| Compound | System | Functional | Result |
|---|---|---|---|
| rock salt AlN with Zn on 16.7% of the cation sites and Zr on 16.7% of the cation sites | stress-free, one quasi-random Al32Zn8Zr8N48 cell | r²SCAN+rVV10 | effective number of nearest neighbors of N 5.7; mean bond distance of N to its bonded neighbours 2.086 Å |
| Zn-Hf co-doped wurtzite AlN with 8.33% Zn and 8.33% Hf on the cation sites | film orientation (0001), +1% biaxial strain, Al40Zn4Hf4N48 simulation cell, one quasi-random structure | r²SCAN+rVV10 | effective number of nearest neighbors of N 3.9; mean bond distance of N to its bonded neighbours 1.920 Å |
| strontium and tin co-doped zinc blende GaN, 8.33 at.% Sr and 8.33 at.% Sn on the cation sublattice | fully relaxed Ga40Sr4Sn4N48 supercell, one special quasi-random structure | r²SCAN+rVV10 | effective number of nearest neighbors of N 3.7; mean bond distance of N to its bonded neighbours 1.968 Å |
| (Zn, O)-codoped Al0.75Sc0.25N in the layered hexagonal structure (buckling fixed at zero, 8.33% cation and 8.33% anion substitution, respectively) | fully relaxed Al32Sc12Zn4N44O4 supercell, one special quasi-random structure | r²SCAN+rVV10 | effective number of nearest neighbors of N 4.5; mean bond distance of N to its bonded neighbours 1.994 Å; effective number of nearest neighbors of O 4.2; mean bond distance of O to its bonded neighbours 2.035 Å |
| Mg-Ti co-doped wurtzite AlN with 8.33% Mg and 8.33% Ti on the cation sites | film orientation (0001), +3% biaxial strain, Al40Mg4Ti4N48 simulation cell, one quasi-random structure | r²SCAN+rVV10 | effective number of nearest neighbors of N 3.9; mean bond distance of N to its bonded neighbours 1.927 Å |
| Be-Si co-doped wurtzite AlN with 8.33% Be and 8.33% Si on the cation sites | fully relaxed Al40Be4Si4N48 supercell, one special quasi-random structure | r²SCAN+rVV10 | effective number of nearest neighbors of N 3.9; mean bond distance of N to its bonded neighbours 1.863 Å |
| (Mg, Zr) co-doped layered hexagonal GaN with 12.5% Mg and 12.5% Zr on the cation sites, layers held flat | fully relaxed Ga36Mg6Zr6N48 supercell, one special quasi-random structure | r²SCAN+rVV10 | effective number of nearest neighbors of N 3.8; mean bond distance of N to its bonded neighbours 1.996 Å |
| rocksalt-structured GaN with 16.7% of its cation sites taken by Zn and 16.7% by Hf | fully relaxed Ga32Zn8Hf8N48 supercell, one special quasi-random structure | r²SCAN+rVV10 | effective number of nearest neighbors of N 5.8; mean bond distance of N to its bonded neighbours 2.141 Å |
| B1-phase Al0.67Sc0.33N with Hf occupying 12.5% of the cation sites and 4.17% of the cation sites vacant for charge compensation | fully relaxed Al24Sc16Hf6N48 supercell, one special quasi-random structure | r²SCAN+rVV10 | effective number of nearest neighbors of N 5.5; mean bond distance of N to its bonded neighbours 2.122 Å |
| Mg-Ta co-doped wurtzite AlN with 16.7% Mg and 8.33% Ta on the cation sites | film orientation (0001), +3% biaxial strain, Al36Mg8Ta4N48 simulation cell, one quasi-random structure | r²SCAN+rVV10 | effective number of nearest neighbors of N 3.8; mean bond distance of N to its bonded neighbours 1.941 Å |
| Zn-Si co-doped wurtzite GaN with 16.7% Zn and 16.7% Si on the cation sites | film orientation (0001), -2% biaxial strain, Ga32Zn8Si8N48 simulation cell, one quasi-random structure | r²SCAN+rVV10 | effective number of nearest neighbors of N 3.7; mean bond distance of N to its bonded neighbours 1.884 Å |
| (Ca, Zr) co-doped layered hexagonal GaN with 16.7% Ca and 16.7% Zr on the cation sites, layers held flat | fully relaxed Ga32Ca8Zr8N48 supercell, one special quasi-random structure | r²SCAN+rVV10 | effective number of nearest neighbors of N 3.7; mean bond distance of N to its bonded neighbours 2.038 Å |